First-principles data

Compound, Symmetry, System, Theory, Remark, Result
ordered WGe0.25Si1.75, "Amm2, #38", -, revPBE, -, density of states within about 0.4 eV of the Fermi level 0.151 states/eV per atom
PbF2, Fm-3m, "(111) surface, 3.5 Å film", PBE, -, mean distance to the nearest neighbour 2.580 Å; distance between the film's outermost nuclei 1.638 Å; shortest distance between two atoms 2.580 Å
YPdGe (yttrium palladium germanide), "F-43m, #216", "(110) slab, t_film = 6.8 Å", PBE, -, work function 3.52 eV
SnSiTe, "P4/nmm, #129", "Br dopant on a Te site (Br_{Te}), substituted fraction x = 1/8", rVV10, doubtful, substitution energy -1.28 eV
BaCuRuAs2, I-4m2, "(100) surface, 8.3 Å film", MACE-MPA-0 (machine-learned potential), -, surface energy 0.65 J/m²
Fe3NiB4 (iron nickel boride), "Pm, #6", "C dopant on a B site (C_{B}) (site 1 of 4), dopant: C, 25%", PBEsol, -, density of states within about 0.4 eV of the Fermi level 0.689 states/eV per atom; spin polarisation near the Fermi level -32.96 %; net spin moment of the cell 1.772 μB; largest spin moment on one atom 0.677 μB
MnP-type NiGe(100) slab, -, t_film = 5.4 Å, PBE, -, surface energy 1.56 J/m²
Al3PAs2(11-20) slab, "P3m1, #156", t_film = 8.0 Å, PBE+D3, -, ionization energy 5.33 eV
WMo3S4Se4, Cm, -, HSEsol, -, calculated widest gap near the Fermi level 1.234 eV; calculated gap between filled and empty levels 1.234 eV
L10 PdNi(110) slab, -, t_film = 5.6 Å, r²SCAN, -, magnetic moment 0.64 μB per atom
In2Al3As5, Cm, "Sn substituting for As (site 2 of 3), 1 in 15", SCAN, doubtful: it includes the strain energy of another functional's geometry, substitution energy 1.99 eV
AlIn2Ga3As6 (aluminum indium gallium arsenide), "P31m, #157", "(10-10) slab, t_film = 6.1 Å", PBEsol+D3(BJ), doubtful: it includes the strain energy of another functional's geometry, surface energy 0.84 J/m²
NbMoTe4 (niobium molybdenum telluride), "P-6m2, #187", "neutral interstitial H (H_{i}), 24-atom supercell", rVV10, -, largest shift of a host atom 0.130 Å
NiAu intermetallic, "C2/m, #12", "(001) slab, t_film = 4.3 Å", PBEsol, -, magnetic moment 0.28 μB per atom
fcc Ru, -, "neutral vacancy (V_{Ru}), 27-atom cell, μi = μi(pure element)", PBEsol, -, formation energy 2.78 eV
Ga2CS(11-20) slab, "R3m, #160", t_film = 3.5 Å, HSE06@PBE, -, calculated smallest direct gap 2.673 eV